| Crystal | Space group | System | Method | Remark | Surface energy [J/m2] |
|---|---|---|---|---|---|
| I3 In1 Sn1(110) surface | C2/m | 4.3-Å-thick slab | PBEsol | - | 0.13 |
| Al2 Mo1 O6(001) surface | P4₂/mnm | 12.9-Å-thick slab | PBEsol | - | 1.47 |
| Ag1 Pd1 Zr4(110) surface | P4/mmm | 9.3-Å-thick slab | r2SCAN+SOC | doubtful: it includes the strain energy of another functional's geometry | 1.82 |
| Cu1 Ir2 O6(100) surface | P4₂/mnm | 4.5-Å-thick slab | HISS | doubtful: it includes the strain energy of another functional's geometry | 1.63 |